Computed values

r2SCAN+rVV10 run on L12 Pt₃Mn finished: electronic DOS in a window of about ±0.4 eV centered on the Fermi energy = 0.672 states/eV per atom, maximum local spin moment = 4.087 μB [experiment: ordered moment 3.6 μB (Cu3Au type, for Mn, 77 K, atomically ordered)]
HSE06 hybrid DFT run on Pd7Cu (space group Fm-3m) finished: electronic DOS in a window of about ±0.4 eV centered on the Fermi energy = 0.960 states/eV per atom